## 3R-tungsten disulfide, free-standing 2D crystal, 3L
DFT (LDA) results
cleavage energy: 0.19 J m⁻²

## Ge$_2$Sc$_2$Se$_5$ (P$\bar{3}$m1, no. 164), free-standing 2D crystal, 1 monolayer
rev-vdW-DF2 results
cleavage energy: 0.28 J m⁻²

## NdLaTe$_6$ (Amm2, no. 38), free-standing 2D crystal, 2L
PBE+D3(BJ) results
remark: doubtful
cleavage energy: 0.60 J m⁻²

## Ge$_2$AsP (Cm, no. 8), free-standing 2D crystal, 1 monolayer
MACE-MPA-0+D3(BJ) (machine-learned potential) results
cleavage energy: 0.54 J m⁻²